Calculated properties

compound, symmetry, system, functional, remark, result
cubic In1 P1, "F-43m, #216", "Be_In substitutional defect at a 90° Shockley partial with P core, Burgers vector 1/6⟨112⟩, line along ⟨110⟩, glide plane (111), core structure: glide set, with the double-period reconstruction, one defect per 16.7 Å of line", DFT (r2SCAN), "this method missed its lab check in Si; includes the potential of a charged line, which depends on the cell", "binding energy to the dislocation (positive if they attract, Fermi level 0.49 eV above the valence band) 0.49 eV; binding energy to the dislocation (positive if they attract, Fermi level 1.03 eV above the valence band) 0.49 eV"
an isolated pair of neutral Mn and Rb atoms, -, "lowest electronic state found, classical scattering by the repulsive part of the potential, by centre-of-mass energy", scalar-relativistic CCSD(T), "not checked against measurements; less sure, as one determinant describes the pair poorly", momentum-transfer cross section (at 100 eV) 3.94 Å²; momentum-transfer cross section (at 300 eV) 2.41 Å²; momentum-transfer cross section (at 1000 eV) 1.30 Å²; momentum-transfer cross section (at 3000 eV) 0.651 Å²
"SiOₓ (amorphous, x = 1.75, cell formula Si40O70)", -, "reaction Si-Si + HF → Si-F + H-Si of one molecule with one Si-Si bond, at one 2.32 Å bond picked as typical, with the attacked Si bonded to 3 O and 1 Si, and the leaving Si to 3 O and 1 Si at angles of 104°, 114° and 115° to the bond", r2SCAN on r2SCAN+rVV10 geometries, "barely checked against measurements; the glass is a bond-switching model; other bonds change too; probably about 0.2 eV too low, to judge by coupled cluster on molecules", transition-state energy (relative to the free gas and the empty glass) 1.36 eV; activation barrier (from the molecule's lowest state beside the bond) 1.76 eV
near-interfacial nitrogen vacancy in the Si3N4/Si(111) system, -, "1.2 Å into the amorphous Si3N4 from interface 2, at a site bonded to 3 Si", TASK, one site in one model; the same calculation in HSE06 missed its lab check, transition level above valence band of Si (+1/0) 0.21 eV; transition level above valence band of Si (0/-1) 0.88 eV
gas-phase reaction Ga(Me-amd) + H2O → Ga(OH) + HMe-amd, -, "Me-amd: N,N'-dimethylacetamidinato", ωB97M(2)//PBE0-D3(BJ), not checked against measurements, reaction enthalpy at 298 K -9.3 kJ/mol
zircon-type HfSiO4, -, Zn_{Si} center, r2SCAN with HSE06 band edges, a further charge may be stable, highest stable charge 0.00 e; lowest stable charge -2 e
[Ti(C6H8N3O2)(OH)3] dissolved in water, -, "distorted octahedral, singlet, ligand bound by 1 amine N, 1 carboxyl O and 1 ring N, protonated at ring N; ligand, in any protonation state: L-histidinate", ωB97M-V/SMD//B3LYP-D4 with no outer waters, -, intrinsic atomic orbital charge on Ti 1.44 e; intrinsic atomic orbital charge on the L-histidinate ligand -0.26 e; mean intrinsic atomic orbital charge per hydroxide ligand -0.39 e; intrinsic atomic orbital charge on the most positive H 0.407 e
tetragonal In1 Ni2 Zr2, "P4/mbm, #127", r2SCAN structure, HSE06 + Boltzmann transport with a constant mean free path, the same calculation in r2SCAN missed its lab check; so anisotropic that a polycrystal's value can lie far from the mean, apparent carrier density from the size of the mean Hall coefficient at 295 K 1.36 ×10²² cm⁻³; Hall mobility at 295 K per nm of mean free path 2.91 cm²/(V s)
regular Si-Si bond near the interface of SiO2 on Si(001) under 1.5% biaxial tension, -, "1.6 Å into the Si from interface 1, at a site bonded to 1 O + 3 Si", HISS, one site in one model; shallow levels aren't counted, stable charge across the gap of Si 0.00 e
gaseous AlH2Cl, -, name: chlorodihydridoaluminium, PBE0-D3(BJ)//ωB97X-D3(BJ), not checked against measurements, vertical electron affinity 0.23 eV; adiabatic electron affinity 0.72 eV; anion vertical detachment energy 1.57 eV
C54 TiSi2, Fddd, "Ru migration by the vacancy mechanism, path: the lowest for long-range travel along one line, on Ti's site, paired with a vacancy of Ti", RPBE, not checked against measurements, migration barrier 3.97 eV
SiH2OC(CH3)(CHC(CH3)(O)) adsorbed on Mo(321), -, -, rev-vdW-DF2, -, shortest bond from adsorbate C to surface Mo 2.18 Å; shortest bond from adsorbate O to surface Mo 2.06 Å; shortest bond from adsorbate H to surface Mo 1.87 Å; shortest bond from adsorbate Si to surface Mo 2.51 Å; longest C-C bond length within the adsorbate 1.53 Å; longest C-O bond length within the adsorbate 1.42 Å
bare Ru(0001), -, "N atom (bonded to 2 C and Sn; one of 2 alike) of intact adsorbed Sn(NMe2)4, coverage 0.99 per nm²", r2SCAN ΔSCF on r2SCAN+rVV10 geometries, "its lab check passed, but had no case like this; partly dissociated, with a bond stretched by over 18%; at best metastable, as a reacted form is lower", "core-level N 1s binding energy (from the Fermi level, calibrated to one measured line) 397.26 eV"
"amorphous Si3N4 with 4.3 NH2 and 4.3 NH per nm², carrying the product of N-H* + Ru(EtCp)2 → N-Ru(EtCp)* + EtCpH", -, "H2 adsorbed, 1.16 nm² cell, gas at 10 Pa", transition-state theory on rev-vdW-DF2//r2SCAN+rVV10, not checked against measurements; one patch of a glass that a learned potential made; the precursor's own reaction is doubtful; the slab has a lower form, "log10 of the equilibrium fractional coverage by the intact molecule, ignoring reactions (250 °C) -7.7"
monoclinic HfO2, -, "Ca_{Hf} center, in its lowest form at each charge", hybrid DFT (HSE06), not checked against measurements, "lowest principal value of the elastic dipole (positive if it expands the crystal) (charge -2, Fermi level at the valence band top) 6.4 eV; middle principal value of the elastic dipole (positive if it expands the crystal) (charge -2, Fermi level at the valence band top) 10.1 eV; highest principal value of the elastic dipole (positive if it expands the crystal) (charge -2, Fermi level at the valence band top) 18.0 eV"
CoSi, P213, off-center C on Co's site, r2SCAN + defect scattering theory, "not checked against measurements; only the initial slope, as a whole at.% may add far less; may not be converged with the cell's size", residual resistivity in the dilute limit 1900 μΩ cm per at.%
(010)-oriented monoclinic HfO2 between two (001)-oriented TiN electrodes with O added at an areal density of 3.7 nm⁻², -, O atom (bonded to 1 Ti at 1.94 Å and 2 Hf at 2.02 to 2.29 Å; 5.2 Å from the defect's centre; 2.0 Å into the monoclinic HfO2(010) from the electrode's outer plane) at an O vacancy (4.3 Å into the monoclinic HfO2(010) from the electrode's outer plane) in a stack, r2SCAN ΔSCF, atoms' shifts narrowly missed their lab check; one small model of the interface; includes a wider rearrangement of the stack; the oxide's binding energies are probably too high, "core-level O 1s binding energy (from the Fermi level, calibrated to one measured line) 530.30 eV"
gas-phase dissociative electron attachment e⁻ + Ni(MeCp)(allyl) → Ni(MeCp)⁻ + allyl, -, -, PBE0-D3(BJ)//ωB97X-D3(BJ), not checked against measurements; a ground state's spin is unsure, thermochemical threshold energy at 0 K 2.22 eV
gaseous WCl5(SMe)⁻, -, "doublet, anion of: pentachloro(methanethiolato)tungsten", ωB97X-D3(BJ), -, zero-point energy 1.247 eV
the second transition state in the aqueous cleavage of the In-O bond of InF2(H2O)-OIn(OH)2(H2O) (a cluster model of In2O3) by HF2⁻, -, "3 further explicit waters, etchant at 1 mol/L, a path on which the metal first binds the new group; at this point: In-F forms", B3LYP-D4/C-PCM, -, In-O distance (bond to the leaving group) 2.158 Å; magnitude of the imaginary frequency 78 cm-1; In-F distance (forming bond) 2.999 Å; angle between the forming bond and the bond to the leaving group 85 degrees
"InGaZnO4 (amorphous, bare surface)", -, "reaction H2S → SH* + H* (dissociative adsorption), 1.16 nm² cell", HSE06-D3(BJ)//r2SCAN+rVV10, one patch of a glass that a learned potential made, "calculated gap of the thin slab with its surface states (before the step) 2.99 eV; highest occupied level of the slab (before the step, relative to vacuum) -8.02 eV; lowest unoccupied level of the slab (before the step, relative to vacuum) -5.03 eV; calculated gap of the thin slab with its surface states (with the products adsorbed) 2.95 eV"
gaseous Zr(CH2Ph)Cl3, -, -, PBE0-D3(BJ), -, dipole moment 3.92 D; HOMO energy -6.88 eV; calculated HOMO-LUMO gap 4.60 eV; zero-point energy 318.6 kJ/mol; standard entropy at 298 K 480 J/(mol K); harmonic wavenumber of the strongest infrared band 405 cm-1
clean Cu(111) surface versus an a-SiO2 surface with 4.1 OH groups per nm², -, "initial uptake of HfCl4 after the inhibitor pyridine (100 Pa; a layer with a one-molecule gap in each cell wherever it stays), precursor at 10 Pa", transition-state theory on optB88-vdW//r2SCAN+rVV10 (no better than guessing on published processes), "r2SCAN+rVV10 missed its lab check on sticking probabilities; first steps on ideal surfaces, not a film's selectivity; one patch of a glass that a learned potential made; the limits are for a further step that takes 1 s or no time; the slab has a lower form; this approach missed its lab check on selectivity; uptake on Cu(111) is rough", lower limit of log10 of the uptake rate on Cu(111) over that on SiO2 (150 °C) -8.1; lower limit of log10 of the uptake rate on Cu(111) over that on SiO2 (250 °C) -9.6; lower limit of log10 of the uptake rate on Cu(111) over that on SiO2 (350 °C) -10.5; upper limit of log10 of the uptake rate on Cu(111) over that on SiO2 (150 °C) 0.0; upper limit of log10 of the uptake rate on Cu(111) over that on SiO2 (250 °C) 0.0; upper limit of log10 of the uptake rate on Cu(111) over that on SiO2 (350 °C) 0.0
aqueous equilibrium [Sn(H2O)6]⁴⁺ ⇌ [Sn(OH)(H2O)5]³⁺ + H⁺, -, -, ωB97M-V/SMD//B3LYP-D4 with 12 explicit outer waters plus a DLPNO-CCSD(T) correction found without them, the same calculation in ωB97M-V/SMD missed its lab check; the method's mean absolute error on like measurements is 1.9 log units, pKa at 25 °C -7.1